DFT results

crystal & space group & case & theory & average DOS within approximately ±0.4 eV of the Fermi level [states/eV per atom] \\
\hline
CoNbP & P31m & neutral point defect $\mathrm{V_{Nb}}$, simulation box of 27 atoms & PBEsol & 0.785 \\
Rh$_{6}$B$_{2}$Sn$_{3}$Bi$_{2}$ & P$\bar{6}$2m & point defect $\mathrm{Ag_{Rh}}$, 1/12 substitution & PBEsol & 0.450 \\
AuSb2S2 & P-1 & Zn substituting for Au, 1 in 6 & r²SCAN+rVV10 & 0.205 \\
ZnCuRhLa & R3m & neutral point defect $\mathrm{V_{Cu}}$, simulation box of 32 atoms & HSE06 & 0.403 \\